formula; symmetry; system; method; remark; energy of the lowest plasmon for the best-conducting or the mean polarisation [eV]
MgIrSn; F-43m, #216; wavelength: 633, thickness: 10; PBEsol, for the best-conducting or the mean polarisation; above a zero of ε1 at 4.00 eV that is too damped to count; 14.39